First-principles data

subsurface O_i beneath Al/Co-terminated CoAl(110), the most weakly bound atom of an adsorbed layer of 4.4 O atoms/nm² (3 per cell), with the others left on the surface, most stable site up to 2.15 Å deep | BEEF-vdW on rescaled rev-vdW-DF2 geometries (remark: the same calculation in rev-vdW-DF2 missed its lab check on pure metals) | energy relative to O on the surface 1.78 eV
Si-terminated hexagonal MoSi2(10-11) with subsurface interstitial O, the most weakly bound atom of an adsorbed layer of 9.8 O atoms/nm² (7 per cell), with the others left on the surface, most stable site up to 2.15 Å deep | r2SCAN+rVV10 on rescaled rev-vdW-DF2 geometries (remark: the same calculation in rev-vdW-DF2 missed its lab check on pure metals; the layer reconstructs the surface, and other reconstructions may be lower; a whole plane shifted sideways, so it may depend on the slab's size; metastable, as a structure with a displaced host atom lies lower) | energy relative to O on the surface 1.04 eV